Computed values

SiO$_2$(101) (α-cristobalite, 4.9 single silanols/nm²), band of the O-H stretch of OH bonded to Hf and Si (one mode per cell) at the reacting site after the step O-Hf(NEtMe)(OH)2* + H2O → O-Hf(OH)3* + HNEtMe (earlier: Hf(NEtMe)4 binds at O-H and loses NEtMe as HNEtMe, then H2O replaces the grafted group's NEtMe with OH, releasing HNEtMe (twice)), cell area 1.6 nm² by rev-vdW-DF2 (remark: the product may have lower forms) → average length of the bonds undergoing the stretching vibration 0.979 Å